[r2SCAN] Ce2PO2 (P-3m1): DOS at E_F = 1.06 per eV per atom
[r2SCAN] GdCoGa5 (P4/mmm): DOS at E_F = 0.27 per eV per atom
[r2SCAN] Hf2ZrRu5B2 (P4/mbm): DOS at E_F = 0.58 per eV per atom
[r2SCAN] YIr12B6 (R-3m): DOS at E_F = 0.69 per eV per atom
[r²SCAN+rVV10] Re2OBr8 (P-1): DOS at E_F = 0.20 per eV per atom
[r2SCAN] Ba3Au5 (Cmcm): DOS at E_F = 0.38 per eV per atom
[r2SCAN] ZrMoAl (Imma): DOS at E_F = 0.83 per eV per atom
[r2SCAN] LiThAlSi2 (I-4m2): DOS at E_F = 0.32 per eV per atom
[r2SCAN] Mg2HfPt9 (P4/mmm): DOS at E_F = 0.73 per eV per atom
[r2SCAN] ZrIr4Sn6 (I-42m): DOS at E_F = 0.35 per eV per atom
[r2SCAN] Rh2GaAl (P4/mmm): DOS at E_F = 0.27 per eV per atom
[r²SCAN+rVV10] SrCa2Zn2Si2 (R-3m): DOS at E_F = 0.29 per eV per atom
[r2SCAN] Rb2PuO5 (P4/mmm): DOS at E_F = 0.41 per eV per atom
[r2SCAN] TiNiPd2Pt2 (Pmc2_1): DOS at E_F = 0.55 per eV per atom
[r2SCAN] LaAl (Pbcm): DOS at E_F = 0.30 per eV per atom
[r2SCAN] Ti2W2Mn (I4/mmm): DOS at E_F = 0.99 per eV per atom